Calculated properties

CaWO₄ in P2/c, Ag_Ca center, 1 in 4 by HSE06 -> computed widest gap near the Fermi level 2.545 eV, computed gap between filled and empty levels 1.183 eV, net spin moment of the cell 1 μB, largest spin moment on one atom 0.550 μB
rocksalt MgSe in Fm3̄m, Te_Mg center, 1 in 27 by AM05 (remark: doubtful: it includes the strain energy of another functional's geometry) -> substitution energy 4.58 eV
ScCuGe in P6̄2m, In_Ge center (next to 6 Cu and 3 Sc), 16.7% In by PBEsol -> density of states within about 0.4 eV of the Fermi level 0.337 states/eV per atom
Z-phase NbCrN, W_Cr center, 1 in 8 by HSE06 -> substitution energy -0.76 eV